Simulation summary

Calculations on Cu at the Σ3 (111)[1-10] symmetric tilt grain boundary in fcc Al (one solute atom per 0.83 nm²) with PBEsol (remark: the same calculation in r2SCAN missed its lab check) yield a segregation energy from a substitutional site in bulk Al (negative if bound) (most stable site) of 0.01 eV.